Calculated properties

monoclinic Pd₂PtS₆ (space group P2₁/c, #14) by GLLB-SC → theoretical excess of the least direct gap over the band gap in GLLB-SC 0.62 eV
tetragonal K₄Ni₃F₁₂ (space group P4/mmm, #123) by r2SCAN+U → energy of formation -2.54 eV per atom
orthorhombic Eu₂NiCuAs₂ (space group Imm2, #44) by r2SCAN → shear modulus 43 GPa, Young's modulus 109 GPa
tetragonal RbGd₂MnO₅ (space group P4/mbm, #127) by PBE → density 6.93 g/cm³, energy above competing phases 66 meV/atom, cohesive energy 5.63 eV/atom
Pa2O4S (space group R-3m) by HSE06 → theoretical band gap 2.16 eV
trigonal Na₄Bi₂O₅ (space group P3̄m1, #164) by r2SCAN → density 5.26 g/cm³, energy above competing phases 155 meV/atom, cohesive energy 3.48 eV/atom
Th3P4-type U₃As₄ by r2SCAN → theoretical band gap 0.00 eV [experimental value: band gap 0 eV (Th3P4 type, metallic, no gap)]
hexagonal ScBe₃B₂ (space group P6/mmm, #191) by r2SCAN → volume 9.1 Å³ per atom
Rb4OI2 (space group I4/mmm) by PBE → energy of formation -1.30 eV per atom
rhombohedral Ba₂Cu₂S (space group R3̄m, #166) by r2SCAN → density 5.13 g/cm³, energy above competing phases 83 meV/atom, cohesive energy 3.87 eV/atom, states at Fermi level 0.37 per eV per atom
Mg4TeSe2S (space group I-42m) by DD-RSH-CAM with spin-orbit coupling → theoretical excess of the least direct gap over the band gap by DD-RSH-CAM 0.00 eV
tetragonal Ac₂V₂O₃Te₂ (space group I4/mmm, #139) by r2SCAN → theoretical least direct gap 0.88 eV
δ-Ni₂Al₃ by PBE → energy of formation -0.61 eV per atom [experimental value: formation enthalpy -67.5 kcal/mol (298 K)]
rhombohedral HgMnCl₄ (space group R3̄m, #166) by r2SCAN+rVV10 → volume 24.0 Å³ per atom
SrYb3F8 (space group Pm-3m) by HSE06 → net moment 0.00 μB per atom
orthorhombic YCu₂ (space group Imma, #74) by r2SCAN → bulk modulus 88 GPa
hexagonal VWC₂ (space group P6₃/mmc, #194) by r2SCAN → volume 9.7 Å³ per atom
orthorhombic Li₅CuTe₃ (space group Imm2, #44) by HSE06 → theoretical band gap 2.75 eV
trigonal Si₃B₁₈As₈S (space group P321, #150) by r2SCAN+rVV10 → energy of formation -0.15 eV per atom
triclinic Al₂Si₃O₈(OH)₂·H₂O (space group P1, #1) by r2SCAN+rVV10 → energy of formation -2.51 eV per atom
BaNb6S8 (space group R-3) by PBE → energy of formation -1.13 eV per atom
cubic Li3Bi (space group Fm-3m) by HSEsol → net moment 0.00 μB per atom
monoclinic Pb(OH)₄ (space group Cc, #9) by r2SCAN+rVV10 → density 5.64 g/cm³, cohesive energy 3.65 eV/atom
hexagonal YbAuAs (space group P6̄2m, #189) by r2SCAN → energy of formation -0.97 eV per atom